DFT results

| Crystal | Space group | System | Functional | Remark | Vacancy-induced change in total magnetic moment [μB] |
|---|---|---|---|---|---|
| Dy2InSe | P6_3/mmc | neutral vacant In site | r2SCAN | 4f moments left out | 0.00 |